DFT results

crystal	space group	case	method	remark	result
LuBi2O4At	P4/mmm	-	HSE	-	computed maximum bandgap in the neighbourhood of the Fermi energy 1.230 eV; computed energy separation between the highest filled and lowest empty states 1.230 eV
Y6RuSb2	P-62m	(10-10) surface, 14.1 Å film	GGA-PBEsol	-	vacuum work function 3.1 eV
Pd₁₂Zr₃Mg	No. 123	neutral vacant palladium site (site 1 of 5), supercell of 32 atoms	r2SCAN+SOC	-	near-Fermi-level density of states (DOS, window half-width ≈ 0.4 eV) 0.277 states/eV per atom
beta-zirconium monosilicide	No. 63	tin at the silicon position, sublattice concentration 1/12	DFT-LDA	doubtful: it includes the strain energy of another functional's geometry	ΔE_sub 1.6 eV
indium(III) phosphate (InPO₄)	No. 141	tin at the indium position, sublattice concentration 1/6	BEEF-vdW	doubtful	cell spin magnetic moment 0.109 μB; maximum local spin moment 0.056 μB
TlLiSe₂	No. 122	cadmium at the thallium position, sublattice concentration 1/8	PBEsol+D3(BJ)	-	computed maximum bandgap in the neighbourhood of the Fermi energy 0.883 eV; computed energy separation between the highest filled and lowest empty states 0.000 eV
NbZrCGe	No. 164	neutral niobium on the germanium site, supercell of 32 atoms	HSE	-	near-Fermi-level density of states (DOS, window half-width ≈ 0.4 eV) 0.354 states/eV per atom
BiAgSF₂	No. 63	-	HSE03	-	computed energy band gap 3.0 eV
Ti₄C₂PSe	No. 187	silicon at the carbon position, sublattice concentration 1/8	r²SCAN	-	near-Fermi-level density of states (DOS, window half-width ≈ 0.4 eV) 0.418 states/eV per atom
IrMn₂Hf₃	No. 123	-	GAM	-	net spin moment 0.1 μB/atom
(100)-oriented GaPtS surface	No. 4	11.0-Å-thick slab	HSE	-	computed smallest direct gap 0.805 eV
Pt₄SrP₆	No. 15	yttrium at the strontium position, sublattice concentration 1/4	r²SCAN	-	ΔE_sub 0.0 eV
LiScC2O6	R-3	B substituting for C, 1 in 8	r²SCAN	-	computed maximum bandgap in the neighbourhood of the Fermi energy 4.304 eV; computed energy separation between the highest filled and lowest empty states 0.146 eV
ordered BaCu₂Te₁.₂₅Se₀.₇₅	No. 6	-	r²SCAN	-	directional harmonic mean hole mass ⟨1/mh*⟩⁻¹ 0.391 m_e
(001)-oriented Ga₂Au₈Mg surface	No. 12	12.4-Å-thick slab	HSE	-	computed energy band gap 0.0 eV
Y3Sb2S	P-3m1	(10-10) surface, 3.6 Å film	r²SCAN	-	vacuum work function 4.2 eV
Sn₅Ni₅NbZr₄	No. 160	germanium at the tin position (site 5 of 5), sublattice concentration 1/15	r²SCAN	-	lattice constant a 4.289 angstrom; unit cell dimension c 52.57 angstrom; mean distance between the dopant and its 4 nearest neighbours 2.577 angstrom; lattice volume change on a per-atom basis -0.783 %
(100)-oriented ordered Sn₀.₅Ge₀.₅O₂ surface	No. 109	9.8-Å-thick slab	optB88-vdW	-	E_vac − E_CBM 7.0 eV
AlHg₂CuSe₄	No. 31	-	HSE	-	computed energy band gap 0.9 eV
(110)-oriented half-Heusler NiTmSb surface	-	6.6-Å-thick slab	PET-OMat-S (machine-learned potential)	-	surface formation energy 1.3 J m-2
ordered Sr₄.₅Ca₀.₅Si₃	No. 12	scandium at the strontium position (4-fold site), sublattice concentration 1/18	r²SCAN	-	ΔE_sub 0.2 eV
AuCrF₆	No. 148	nickel at the chromium position, sublattice concentration 1/4	r²SCAN	-	lattice constant a 5.134 angstrom; unit cell dimension c 13.46 angstrom; mean distance between the dopant and its 6 nearest neighbours 1.977 angstrom; lattice volume change on a per-atom basis 2.368 %
AuHf₄C₂S	No. 187	boron at the carbon position, sublattice concentration 1/8	PET-OMAD-S (machine-learned potential)	-	ΔE_sub 0.9 eV
Ni₂CoMn	No. 139	-	PBEsol+DMFT	-	maximum long-time d-shell magnetic moment in the paramagnetic phase 2.939 μB; largest instantaneous d-shell magnetic moment 3.266 μB